r²SCAN run on Ti5Se4 (space group I4/m), (110) surface, 20.3 Å film finished: mean nearest-neighbor separation = 2.589 Å, separation of the film's two opposite outermost atomic planes = 18.18 Å, minimum interatomic distance = 2.561 Å
r²SCAN run on HfTi2MoN4 (space group P-3m1), (11-20)-oriented surface, 5.9 Å slab finished: mean nearest-neighbor separation = 1.997 Å, separation of the film's two opposite outermost atomic planes = 4.743 Å
r²SCAN run on Co3Al2Si (space group P4/mmm), (110)-oriented surface, 3.9 Å slab finished: mean nearest-neighbor separation = 2.402 Å, separation of the film's two opposite outermost atomic planes = 2.054 Å, minimum interatomic distance = 2.352 Å
r²SCAN run on Au5Ga2Ge2 (space group C2/m), (100) surface, 10.7 Å film finished: mean nearest-neighbor separation = 2.551 Å, separation of the film's two opposite outermost atomic planes = 8.771 Å, minimum interatomic distance = 2.510 Å
r²SCAN run on MgRhCuSn (space group F-43m), (110)-oriented surface, 6.7 Å slab finished: mean nearest-neighbor separation = 2.644 Å, separation of the film's two opposite outermost atomic planes = 4.751 Å, minimum interatomic distance = 2.541 Å
HSE run on lanthanum lutetium oxide (space group P6_3/mmc), (11-20)-oriented surface, 5.7 Å slab finished: mean nearest-neighbor separation = 2.170 Å, separation of the film's two opposite outermost atomic planes = 3.750 Å, minimum interatomic distance = 2.048 Å
GGA-PBEsol run on TbNi2Ge2 (space group I4/mmm), (100) surface, 4.0 Å film finished: mean nearest-neighbor separation = 2.376 Å, separation of the film's two opposite outermost atomic planes = 2.652 Å, minimum interatomic distance = 2.304 Å
r²SCAN run on Hf2ZrCoCu2Al3 (space group Amm2), (010)-oriented surface, 22.3 Å slab finished: mean nearest-neighbor separation = 2.506 Å, separation of the film's two opposite outermost atomic planes = 20.89 Å, minimum interatomic distance = 2.349 Å
r²SCAN run on Mo2Ru5 (space group R-3m), (0001)-oriented surface, 15.5 Å slab finished: mean nearest-neighbor separation = 2.632 Å, separation of the film's two opposite outermost atomic planes = 13.14 Å, minimum interatomic distance = 2.610 Å
GGA-PBEsol run on Ru2CoCuAl2 (space group P4/mmm), (110) surface, 4.1 Å film finished: mean nearest-neighbor separation = 2.506 Å, separation of the film's two opposite outermost atomic planes = 2.608 Å, minimum interatomic distance = 2.498 Å
r²SCAN run on TiVAl2 (space group I4/mmm), (100)-oriented surface, 5.8 Å slab (remark: doubtful) finished: mean nearest-neighbor separation = 2.744 Å, separation of the film's two opposite outermost atomic planes = 4.005 Å, minimum interatomic distance = 2.677 Å
GGA-PBEsol run on Fe3Pt2Ni (space group C2/m), (100) surface, 6.4 Å film finished: mean nearest-neighbor separation = 2.523 Å, separation of the film's two opposite outermost atomic planes = 4.152 Å, minimum interatomic distance = 2.499 Å
HSE06+D3 run on Pb2CdI6 (space group P-31m), two-dimensional crystal, 2 ML finished: mean nearest-neighbor separation = 3.072 Å, thickness between the outermost atoms = 10.73 Å, average interlayer spacing = 7.160 Å
r²SCAN run on MgNi4P2 (space group R-3m), (11-20)-oriented surface, 5.6 Å slab finished: mean nearest-neighbor separation = 2.223 Å, separation of the film's two opposite outermost atomic planes = 4.029 Å, minimum interatomic distance = 2.127 Å
r²SCAN run on rock-salt YSb (space group Fm-3m), (001) surface, 12.2 Å film finished: mean nearest-neighbor separation = 3.065 Å, separation of the film's two opposite outermost atomic planes = 9.535 Å, minimum interatomic distance = 3.018 Å
r²SCAN run on SrPdSb (space group P-6m2), (11-20)-oriented surface, 4.5 Å slab finished: mean nearest-neighbor separation = 2.736 Å, separation of the film's two opposite outermost atomic planes = 3.147 Å, minimum interatomic distance = 2.585 Å